Task: estimate the r2SCAN with HSE06's shift result for amorphous SiO2–SrO–Al2O3 (63 mol% SiO2, 26.5 mol% SrO, 10.5 mol% Al2O3) (remark: a learned potential made the glass).
Answer: calculated Tauc gap 6.34 eV and refractive index at 633 nm 1.564

Task: estimate the r2SCAN result for amorphous Si50B27Na23 oxide (remark: a learned potential made the glass).
Answer: static dielectric constant 4.84

Q: What does r2SCAN give for amorphous Al oxynitride with 39% N (remark: a learned potential made the glass)?
A: The static dielectric constant is 8.87.

Task: estimate the r2SCAN with HSE06's shift result for amorphous SiO2–K2O–P2O5–MgO (74.3 mol% SiO2, 13.2 mol% K2O, 6.6 mol% P2O5, 6 mol% MgO) (remark: a learned potential made the glass).
Answer: calculated Tauc gap 6.65 eV and refractive index at 633 nm 1.468

Q: What does r2SCAN+rVV10 give for amorphous Si51La36Al13 oxide (remark: a learned potential made the glass)?
A: The density is 4.087 g/cm³, the Young's modulus is 73.9 GPa, the mean coordination of the cations is 5.12, the mean bond length is 2.094 Å and the formation energy is -3.33 eV/atom.

Q: What does a learned potential give for amorphous SiO2–Y2O3 (83 mol% SiO2, 17 mol% Y2O3)?
A: The density is 3.072 g/cm³, the number density is 70.06 atoms/nm³ and the mean coordination of the cations is 4.704.

Task: estimate the r2SCAN+rVV10 result for amorphous Y2O3–TiO2 (51.5 mol% Y2O3, 48.5 mol% TiO2) (remark: a learned potential made the glass).
Answer: density 4.917 g/cm³, Young's modulus 132 GPa, mean coordination of the cations 6.31, mean bond length 2.206 Å and formation energy -3.72 eV/atom

Q: What does r2SCAN give for amorphous Ni82La12P6 (at.%) (remark: a learned potential made the glass)?
A: The density is 8.208 g/cm³, the mean coordination is 11.4, the mean bond length is 2.628 Å and the formation energy is -0.156 eV/atom.

Task: estimate the r2SCAN with HSE06's shift result for amorphous Al2O3–SrO–ZnO (56.2 mol% Al2O3, 26.6 mol% SrO, 17.2 mol% ZnO) (remark: a learned potential made the glass).
Answer: calculated Tauc gap 4.66 eV and refractive index at 633 nm 1.696

Task: estimate the r2SCAN+rVV10 result for amorphous B51C17Si32 (1.956 g/cm3) (remark: a learned potential made the glass).
Answer: Young's modulus 131 GPa, mean coordination 4.37, mean bond length 1.915 Å, formation energy 0.440 eV/atom and pressure -5.8 GPa

Task: estimate the r2SCAN+D3 result for amorphous Sb18Te44.3S37.7 (at.%) (remark: a learned potential made the glass).
Answer: formation energy -0.0152 eV/atom

Q: What does r2SCAN give for amorphous Ge33Te38Se29 (at.%) (remark: a learned potential made the glass)?
A: The static dielectric constant is 16.1.